Calculated properties

[HSE06 on r2SCAN+rVV10 geometries] 2H-MoS2 (P63/mmc) containing 2.3×10²¹ cm⁻³ substitutional Sb_S defects (6.25% of S sites), non-SOC calculation, bulk layered phase, ordered array of charge-neutral dopants, undoped lattice constants from r2SCAN+rVV10 (remark: not checked against measurements; a negative gap means that bands overlap; its carriers just fill a band of the ordered array, and might be free in a random alloy): theoretical gap between occupied and unoccupied bands of the doped supercell at the sampled k-points = -0.076 eV
[DFT-LDA] rock-salt-structured ZnO with Zn-site Be substitution (4 in 16 f.u.), SG P1, 1 SQS cell, unstressed, pc axes a ≤ b ≤ c (remark: not checked against measurements; the rock-salt cell is probably only metastable; the rock-salt cell is far from its ideal form; functionals give different forms of the rock-salt cell): unit-cell dimension a = 4.029 Å, lattice parameter b = 4.165 Å, c lattice parameter = 4.679 Å, volume per f.u. = 19.62 Å3, largest deviation of α, β or γ from 90° = 1.3 deg
[r2SCAN with HSE06 band edges] ferroelectric LiNbO3 (space group R3c), interstitial Cl, in the growth that favours it most, with chemical potentials relative to the elements of -1.2 eV for Cl (remark: a lower state may be missing; not checked against measurements): charge-state +4 formation energy (EF at the VB maximum) = -2.53 eV
[RPBE//rev-vdW-DF2] H2 adsorbed on the I-precovered Al-terminated θ-CuAl2(001) surface (7.5 I atoms/nm²), simulation cell of 1.46 nm² in the surface plane (remark: the same calculation in rev-vdW-DF2 missed its lab check on clean surfaces; the surface itself rearranges; may include a further rebuilding of the surface): adsorption energy E_ads (negative = bound) = 0.02 eV, adsorption energy penalty vs. the clean surface (positive = weaker binding) = 0.01 eV
[RPBE at r2SCAN's lattice] CuAu-I ordered InGaAs2 (space group P-4m2), S on As's site next to interstitial H, In and Ga in alternate (001) planes (the real alloy is mostly random), charge 0, Cs symmetry, local vibrational mode: the highest of 5, mainly a stretch of Ga-H: harmonic vibrational frequency (64-site supercell, single k-point) = 1599 cm⁻¹
[CCSD(T)//ωB97X-D3(BJ)] gas-phase ion-pair formation e⁻ + Rh(acac) → Rh⁺ + acac⁻ + e⁻, acac: acetylacetonato (remark: not checked against measurements; a ground state's spin is unsure; an atom's spin-orbit lowering may be too small): thermochemical threshold at 0 K = 8.03 eV
[DFT-LDA] Mo at the Σ3(112)[1-10] symmetric tilt GB in fcc Cu, solute in place of Cu, solute density per area 1.6 nm⁻² (remark: the functionals differ on the solute's moment): magnetic moment of the Mo solute = 0.00 μB
[r2SCAN on r2SCAN+rVV10 geometries] InGaZnO4 with an amorphous structure, reaction Ga-O + HBr → Ga-Br + H-O of one molecule with one Ga-O bond, one site chosen for a low-lying TS, bond length 2 Å, attacked Ga neighbors: 5 O, leaving O neighbors: 2 Ga + 2 In, angles to the bond: 93°, 100°, 121° (remark: the same calculation in r2SCAN+rVV10 missed its lab check on reaction energies; a learned potential made the glass; other bonds change too; the search is unsure in glasses with a metal; the molecule falls apart with no barrier; the attacked bond doesn't fully break; includes a lasting rearrangement of the glass): ΔE_rxn (vs. free molecule + empty glass, negative = favourable) = -0.20 eV
[HSE06 ΔSCF on r2SCAN+rVV10 geometries] bare Si(100) in the p(2×2) buckled-dimer reconstruction, Pt atom (bonded to 5 C, and to Si of the surface) of intact adsorbed Pt(MeCp)Me3, 0.85 nm⁻² coverage (remark: not checked against measurements; partly dissociated, with a bond stretched by over 18%; at best metastable, as a reacted form is lower; less sure for a transition metal in a compound): core-level Pt 4f7/2 binding-energy shift (relative to Pt bonded to 8 C in gaseous Pt(MeCp)Me3) = -1.04 eV
[HSE06 hybrid DFT] A-lanthanum oxide, Cr replacing La (CrLa), charge -1, spin 2, about C1 symmetry, nucleus: O with 1 Cr at 2.00 Å and 3 La at 2.34 to 2.49 Å, 2.0 Å from the atom with the most spin, mean of 2 alike: isotropic hyperfine parameter a for ¹⁷O = 1.29 MHz, axial component of the ¹⁷O hyperfine tensor, (A∥ − A_iso)/2 = 1.17 MHz, quadrupolar coupling constant χ of oxygen-17 = -1.43 MHz, asymmetry parameter η = 0.74, net spin within the atom's Voronoi cell = 0.046 electrons, integrated s spin density inside the atomic PAW sphere = -0.001 electrons
[r2SCAN-D4/SMD//B3LYP-D4] aqueous cleavage of the Si-O bond of Si(C2H5)(CH3)2-OSiH3 (a cluster model of a silylated oxide or low-k film) by water (helped by H3PO4), 3 extra explicit H2O, [etchant] = 1 M, direct route, no adduct (remark: this method missed its lab check): activation free energy at 25 °C (largest rise from the reactants or any earlier minimum) = 101.7 kJ mol⁻¹, lg(k/s⁻¹) per bond from Eyring theory at 25 °C and c(etchant) = 1 mol/L = -5.0
[rev-vdW-DF2] Si2H6* dissociation to SiH3SiH2* + H* on the (10-12) face of Si-terminated NbSi2 carrying 7.8 CH3O per nm², simulation cell of 1.53 nm² in the surface plane (remark: this method missed its lab check on clean surfaces' barriers; the surface itself rearranges; an adsorbed state may be short-lived; it may split as it lands; the barrier may be far too high, as the top wasn't joined to the reactant; no saddle, as the path falls straight to the products): maximum energy along the proposed reaction path, relative to the adsorbed reactant = 1.14 eV
[r2SCAN ΔSCF on r2SCAN+rVV10 geometries] hydroxylated monoclinic HfO2 (-111) facet with 2.3 terminal OH and 2.3 μ-OH groups per nm², surface Hf atom (bonded to 6 O, and to Cl of the adsorbate; 1.9 Å below the adsorbate-free surface's top heavy atom; one of 2 alike) beside reacted PCl3 (split into Cl2P (on Hf and O) and Cl (on Hf)), 0.76 nm⁻² coverage (remark: its lab check passed, but had no case like this; other products may be lower; less sure for a transition metal in a compound): ΔBE(Hf 4f7/2) vs. the substrate peak = 0.02 eV, Hf 4f7/2 BE shift from the substrate line (initial-state part only) = -0.02 eV, Hf 4f7/2 XPS shift due to final-state effects, measured from the substrate's own peak = 0.04 eV
[r2SCAN + transition-state theory] interstitial chlorine in amorphous gallium zinc oxide (Ga:Zn = 1:2), site-averaged value (remark: a learned potential made the glass; not checked against measurements; a lower hop is often missed; one hop doesn't show how mobile it is): lg of the lowest-barrier Cl migration-hop rate in s⁻¹, charge -1, at 100 °C = 1.1, lg of the lowest-barrier Cl migration-hop rate in s⁻¹, charge -1, at 250 °C = 4.4, lg of the lowest-barrier Cl migration-hop rate in s⁻¹, charge -1, at 400 °C = 6.3
[r2SCAN meta-GGA] cubic indium oxide, Hf–N defect pair (HfIn–NO), charge state 0, C1 symmetry: nitrogen–hafnium bond distance in the defect center = 2.070 Å, net spin magnetic moment = 0 μB
[PBEsol on HSE06 geometries] Si2N2O (disilicon dinitride oxide) (space group Cmc2_1, no. 36), N–O defect pair (NO–ON), charge +1, spin 1/2, about C1 symmetry, nucleus: Si with 4 N at 1.70 to 1.72 Å, 1.7 Å from the atom with the most spin (remark: the isotropic part lacks core polarization): isotropic hyperfine interaction with the ²⁹Si nucleus = 22.8 MHz, anisotropic part b of the silicon-29 hyperfine interaction (where A∥ = a + 2b) = -0.89 MHz
[ωB97X-D3(BJ)] transition structure for gas-phase silyl-group transfer between WOF4 and Si2Cl6 to form WO(SiCl3)F3 and SiCl3F, singlet pathway: r(Si–F) for the bond being formed = 1.69 Å, MBO(Si···F) for the bond being formed = 0.79
[rev-vdW-DF2 on r2SCAN+rVV10 geometries] amorphous SiOₓ with x = 1.5 (modelled as Si44O66), reaction Si-O + NH3 → Si-NH2 + H-O of one molecule with one Si-O bond, at one 1.63 Å bond picked as typical, with the attacked Si bonded to 4 O, and the leaving O to 2 Si at an angle of 156° to the bond (remark: the same calculation in r2SCAN+rVV10 missed its lab check on reaction energies; the glass is a bond-switching model): ΔE_rxn (vs. free molecule + empty glass, negative = favourable) = 0.92 eV
[r2SCAN+rVV10] ZnF2(101), reaction Zn* + 2 F* + Sn(acac)2(g) → Zn vacancy + ZnF(acac)(g) + SnF(acac)(g) at a top Zn atom (originally bonded to 5 F), 1.32 nm² cell (remark: this method missed its lab check on which materials etch): overall reaction energy per atom removed = 2.95 eV
[LAK on r2SCAN geometries] amorphous Ga-Zn oxide (Ga:Zn = 1:1), Ga atom (bonded to 4 O; 2.92 Å from the defect) at interstitial H (charge +1; as a hydroxyl; nearest metals Zn at 2.3 Å, Ga at 2.6 Å, Ga at 2.6 Å, Zn at 2.6 Å and Zn at 2.7 Å) (remark: such values missed their lab check; a learned potential made the glass): ⁷¹Ga quadrupolar coupling constant C_Q = 9.9 MHz
[r2SCAN ΔSCF on HSE06 geometries] (001)Ge/HfO2 structure, O atom (bonded to 2 Hf at 1.94 to 1.98 Å with an angle of 165°; 3.3 Å from the defect's centre; 2.3 Å into the amorphous HfO2 from the interface) at a Ge dangling bond (backed by two Ge and one O) with added F (charge 0; 0.2 Å into the amorphous HfO2 from the interface) in a stack (remark: atoms' shifts narrowly missed their lab check; one small model of the interface): XPS binding-energy shift of O 1s from the same atom's defect-free value = -0.20 eV
[LAK on r2SCAN geometries] amorphous In-Ga-Zn oxide (In:Ga:Zn = 1:1:4), Ga atom (bonded to 5 O; 3.89 Å from the defect) at an O vacancy with one H 4.2 Å away (charge -1; as H on metal; the missing O was bonded to 1 In and 3 Zn; the metals nearest to the vacant site are Ga at 1.5 Å, In at 1.8 Å, Zn at 2.5 Å, Zn at 2.6 Å and Zn at 3.3 Å) (remark: such values missed their lab check; a learned potential made the glass; metals trap two of the electrons, and in HSE06 such forms are almost never as stable as charge +1): ⁷¹Ga quadrupolar coupling constant C_Q = -15.8 MHz
[r2SCAN meta-GGA] 4H-silicon carbide, S–vacancy defect pair (SC–VSi), hexagonal Si site plus cubic (k) C site, M(q = +1) = 1 μ_B, M(q = 0) = 2 μ_B (remark: the spin is unsure; may be a broken-symmetry spin state; such barriers missed their lab check, and real ones can be far lower): Marcus barrier height for electron trapping at the defect with charge +1 = 1.84 eV, classical hole trapping barrier from configuration-coordinate potential energy curves, defect charge 0 before capture = 0.35 eV, Marcus barrier for hole capture in charge state 0 = 0.41 eV
[HSE06 hybrid DFT] C on Si's site with added F near the interface of nitrided SiO2 on the polar faces of 4H-SiC, 3.2 Å from interface 1 into the 4H-SiC, Si-face (0001) 4H-SiC in contact with nitrided SiO2 (remark: one site in one model; shallow levels aren't counted; the passivant doesn't stay bonded at the defect): favoured charge state with the Fermi energy at the 4H-SiC VBM = 1 e, stable defect charge in the n-type limit (EF = E_CBM) of 4H-SiC = -1 e
[HSE06 on r2SCAN geometries] In-Ga-O in the amorphous phase (In:Ga at. ratio 1:1), In atom (bonded to 6 O at 2.09 to 2.35 Å), sample 7, generated by quenching, no defect introduced (remark: such values missed their lab check, which had only other elements; a learned potential made the glass): indium-115 quadrupolar coupling C_Q = -208 MHz
[r2SCAN-D4 on a saddle from the learned potential OrbMol-v2] the gas-phase addition RuOF4 + SiH4 → RuH(SiH3O)F4 (remark: not checked against measurements; DFT didn't confirm this saddle): singlet transition-state energy without ZPE relative to the free reactants = 73.0 kJ mol⁻¹
[r2SCAN+rVV10 on r2SCAN geometries] GaN(0001) with θ(Cl) = 3/4 ML, 1 ML being one per top Ga, one impact of a neutral 25 eV Ar atom, incident along the surface normal, impact point 0.1 Å from the centre of the widest gap among the topmost atoms, path 0.89 Å from Ga at 0.1 Å below the top and 0.96 Å from N at 0.7 Å below the top, substrate at 0 K, snapshot at maximum force on the projectile (remark: not checked against measurements; one trajectory, not a mean): potential energy change ΔE_pot from the resting slab and far-off projectile = 12.30 eV
[LAK on r2SCAN geometries] a-In–Ga–Zn–O with cation ratio In:Ga:Zn = 5:1:6, O atom (bonded to 2 In and 2 Zn; 2.58 Å from the defect) at interstitial H (charge -1; as H on metal; nearest metals Zn at 1.6 Å, Zn at 1.9 Å, In at 2.0 Å, Zn at 2.2 Å and In at 3.4 Å) (remark: such values missed their lab check; a learned potential made the glass; usually not the lowest form at this charge): ¹⁷O NMR quadrupolar coupling parameter C_Q = 2.09 MHz
[rev-vdW-DF2] unfunctionalized MgO(100), ordered monolayer of the amine C4H11N (R-NH2 → RNH2*, R = butyl) (remark: not checked against measurements; a small difference, which magnifies errors): reaction energy per additional molecule as coverage goes from 3.25 to 3.79 nm⁻² (negative if favourable) = -0.1 eV, reaction energy per additional molecule as coverage goes from 3.79 to 4.55 nm⁻² (negative if favourable) = -1.2 eV
[r2SCAN meta-GGA] additional Ti atom in porous low-k organosilicate (SiCOH) containing two CH3 groups for every three Si, charge 0 e, most stable site in each amorphous cell, cell-averaged (remark: the glass is a bond-switching model): Bader charge of Ti = 1.70 e, total spin magnetic moment = 1.3 μB
[HSE06//r2SCAN+rVV10] hydroxylated monoclinic ZrO2(001), with 7.5 bridging OH per nm², after replacing 0.9 OH per nm² by Cl, lateral cell area of 1.07 nm²: vacuum-level shift ΔE_vac from the unmodified surface, with the slab-interior potential as reference = 0.33 eV
[r2SCAN+rVV10] single silver adatom at an A-type step, with its square microfacet, on Al(111): nearest-neighbor Al distance at the step foot = 2.61 Å, magnitude of the Hirshfeld-partitioned spin moment at the step foot = 0.00 μB